{"compound": "AlCr4V", "system": "film with its surfaces parallel to the (101) planes, ca. 8 Å thick, outermost chromium exchanged for tungsten", "method": "WC", "density of states within about 0.2 eV of the Fermi energy [states/eV per atom]": 0.855}
{"compound": "Au2Pd5Te", "space_group": "I4/mmm", "method": "PBEsol", "density of states within about 0.2 eV of the Fermi energy [states/eV per atom]": 0.670, "Hill-averaged shear modulus G_H [GPa]": 32.98, "VRH Young's modulus [GPa]": 93.18, "elastic tensor component C11 [GPa]": 213.3, "elastic tensor component C12 [GPa]": 147.3, "elastic tensor component C13 [GPa]": 170.8}
{"compound": "(110) Mo4PtTa5 surface", "space_group": "P4/mmm", "system": "slab thickness = 9.1 Å", "method": "vdW-DF3-opt2", "remark": "doubtful", "density of states within about 0.2 eV of the Fermi energy [states/eV per atom]": 0.753}
{"compound": "(100) Cu2Ge2U surface", "space_group": "I4/mmm", "system": "slab thickness = 7.9 Å", "method": "PBEsol", "density of states within about 0.2 eV of the Fermi energy [states/eV per atom]": 1.665, "electron spin polarization in an energy window around E_F [%]": 68.38, "maximum site-projected spin moment [μ_B]": 2.488}